{"compound": "KCo2S2", "space_group": "I4/mmm", "method": "DFT (r2SCAN)", "remark": "the magnetic order is undecided", "magnetic moment [μB per atom]": 0.0}
{"compound": "Mo₄C₁₅O₄N₃Cl₈", "space_group": "Amm2", "method": "r2SCAN+rVV10", "remark": "the magnetic order is undecided", "magnetic moment [μB per atom]": 0.0}
{"compound": "AlV₆As", "space_group": "F4₁32", "method": "DFT (r2SCAN)", "remark": "the magnetic order is undecided", "magnetic moment [μB per atom]": 0.1}
{"compound": "ThAg₄La₂Tl₂Te₈", "space_group": "C2/m", "system": "temperature: 300", "method": "hybrid DFT (HSE06)", "lattice thermal conductivity along c at 300 K by the Boltzmann equation in HSE06 [W/(m K)]": 0.27}